RPBE predicts that Ru substituting for Co at the Σ3 (112)[1-10] symmetric tilt grain boundary in fluorite CoSi2 (one solute atom per 1.04 nm²) (remark: not checked against measurements) has a segregation energy from a substitutional site in bulk CoSi2 (negative if bound) (most stable site) of -0.87 eV.
DFT (r2SCAN) gives Ru substituting for Si at the coincidence interface of Si-terminated CoSi2(111) with Ru(0001) (substitution on the most open Si site at one solute atom per 0.86 nm², 7:13 surface-cell supercell, twisted 5.2°, Ru strained by 2% and 2%) (remark: not checked against measurements; an idealized interface, with no sites tried inside the Ru) a segregation energy from a substitutional site in bulk CoSi2 (negative if bound) of 0.29 eV.
RPBE+D4 gives Mn-for-Co substitution at the Si-terminated CoSi2(111) ∥ 2L graphene CSL interface (solute density one per 1.10 nm², 3:7 coincidence cell, 10.9° rotation, graphene strained by 0.1% and 0.1%) (remark: not checked against measurements; an idealized interface, with no sites tried inside the graphene) a segregation energy from a substitutional site in bulk CoSi2 (negative if bound) (most stable site) of -0.34 eV.
DFT (r2SCAN) gives CoSi2(111)/wurtzite AlN(000-1) coincidence interface with Si and N terminations respectively, P on a Si site (solute replacing the most compressed Si atom, one per 1.10 nm², 9:13 surface-cell coincidence, 13.9° rotation, strain on AlN 0.7% and 0.7%) (remark: not checked against measurements; an idealized interface, with no sites tried inside the AlN) a segregation energy from a substitutional site in bulk CoSi2 (negative if bound) of 0.26 eV.